DFT-r2SCAN run on Ru2CaGe2 in #139 finished: density = 7.12 g/cc, energy above the convex hull of competing phases = -78 meV/atom, cohesive energy (E_coh) = 5.04 eV/atom, total density of states (TDOS) at EF = 0.38 per eV per atom
r²SCAN+rVV10 run on GaMgLa in #189 finished: density = 5.09 g/cc, energy above the convex hull of competing phases = -45 meV/atom, cohesive energy (E_coh) = 3.57 eV/atom, total density of states (TDOS) at EF = 0.16 per eV per atom
DFT-r2SCAN run on Al3CuLa in #107 finished: density = 4.81 g/cc, energy above the convex hull of competing phases = -30 meV/atom, cohesive energy (E_coh) = 4.24 eV/atom, total density of states (TDOS) at EF = 0.27 per eV per atom
r²SCAN+U run on Al2VO5 in C2/c finished: density = 4.18 g/cc
DFT-r2SCAN run on Ni12Fe3Li in #229 finished: density = 8.48 g/cc, energy above the convex hull of competing phases = -3 meV/atom, cohesive energy (E_coh) = 4.56 eV/atom, total density of states (TDOS) at EF = 0.44 per eV per atom
DFT-r2SCAN run on Zn11Mn3 in #71 finished: density = 7.15 g/cc, energy above the convex hull of competing phases = 56 meV/atom, cohesive energy (E_coh) = 1.88 eV/atom, total density of states (TDOS) at EF = 0.30 per eV per atom
DFT-r2SCAN run on Pb2Fe3 in #166 finished: density = 10.79 g/cc, energy above the convex hull of competing phases = 286 meV/atom, cohesive energy (E_coh) = 3.64 eV/atom, total density of states (TDOS) at EF = 0.60 per eV per atom
DFT-r2SCAN run on Cr2VC2 in #63 finished: density = 6.18 g/cc, energy above the convex hull of competing phases = 79 meV/atom, total density of states (TDOS) at EF = 0.60 per eV per atom
DFT-r2SCAN run on fresnoite-type VBa2Si2O8 finished: density = 4.48 g/cc, energy above the convex hull of competing phases = -7 meV/atom, cohesive energy (E_coh) = 6.28 eV/atom
r²SCAN+rVV10 run on CoSbS in P213 finished: density = 7.21 g/cc, energy above the convex hull of competing phases = 17 meV/atom, cohesive energy (E_coh) = 4.01 eV/atom; vs experiment: density = 7.08 g/cm³ (ullmannite type, 298 K, high-pressure modification, X-ray density)
DFT-r2SCAN run on TiMnSr3O7 in #63 finished: density = 5.32 g/cc, energy above the convex hull of competing phases = -7 meV/atom, cohesive energy (E_coh) = 5.83 eV/atom
DFT-r2SCAN run on Zr4BN3 in #194 finished: density = 6.73 g/cc, energy above the convex hull of competing phases = 209 meV/atom, cohesive energy (E_coh) = 6.89 eV/atom, total density of states (TDOS) at EF = 0.47 per eV per atom
r²SCAN+rVV10 run on Al4As3P in P-43m finished: density = 3.41 g/cc, energy above the convex hull of competing phases = 4 meV/atom, cohesive energy (E_coh) = 4.10 eV/atom
DFT-r2SCAN run on KPaO3 in Pm-3m finished: density = 6.39 g/cc, energy above the convex hull of competing phases = -63 meV/atom, cohesive energy (E_coh) = 6.52 eV/atom
DFT-r2SCAN run on FeSi-type cobalt monogermanide finished: density = 9.05 g/cc, energy above the convex hull of competing phases = 84 meV/atom, cohesive energy (E_coh) = 4.32 eV/atom, total density of states (TDOS) at EF = 0.25 per eV per atom; vs experiment: CoGe (Ni3Sn4 type, C2/m): density = 8.24 g/cm³ (pycnometric)
DFT-r2SCAN run on CoMnAs in #62 finished: density = 7.87 g/cc, energy above the convex hull of competing phases = 37 meV/atom, cohesive energy (E_coh) = 3.90 eV/atom, total density of states (TDOS) at EF = 0.25 per eV per atom
r²SCAN+rVV10 run on CuZn2InSe4 in I-42m finished: density = 5.57 g/cc, energy above the convex hull of competing phases = 5 meV/atom, cohesive energy (E_coh) = 3.30 eV/atom
r²SCAN+U run on VGa2O4 in #91 finished: density = 5.79 g/cc, energy above the convex hull of competing phases = 35 meV/atom
DFT-r2SCAN run on GaZn3Sr4H4 in #6 finished: density = 3.89 g/cc, cohesive energy (E_coh) = 2.33 eV/atom, total density of states (TDOS) at EF = 0.388 per eV per atom
r²SCAN+rVV10 run on Ge5Te6 in #166 finished: density = 6.31 g/cc, energy above the convex hull of competing phases = 24 meV/atom, cohesive energy (E_coh) = 3.25 eV/atom, total density of states (TDOS) at EF = 0.50 per eV per atom
r²SCAN+U run on Fe2Ge3O8 in C2/m finished: density = 5.51 g/cc, energy above the convex hull of competing phases = 36 meV/atom
DFT-r2SCAN run on GaNaRb2F6 in #225 finished: density = 4.26 g/cc, energy above the convex hull of competing phases = -51 meV/atom, cohesive energy (E_coh) = 4.16 eV/atom
DFT-r2SCAN run on Mg4Pt2Ag in I4/mmm finished: density = 8.34 g/cc, energy above the convex hull of competing phases = 52 meV/atom, cohesive energy (E_coh) = 3.61 eV/atom, total density of states (TDOS) at EF = 0.33 per eV per atom
DFT-r2SCAN run on Ga2AlN3 in Imm2 finished: density = 5.22 g/cc, energy above the convex hull of competing phases = 13 meV/atom, cohesive energy (E_coh) = 4.91 eV/atom